First-principles data

At the HSE with exact exchange tuned to Koopmans' condition for each design level, a hole polaron in rutile-type SnO2 strained by −2.5% and +2% shows a self-trapping energy of 0.292 eV, a hopping barrier of 0.343 eV, an optical depth of 1.71 eV and an energy left once the hole has gone of 0.000 eV.

According to VASP (tuned hybrid, single points), a hole in corundum Ga2O3 at strains of +1.3% and +1.3% has a self-trapping energy of 0.732 eV, a hopping barrier of 0.290 eV and an optical depth of 2.45 eV.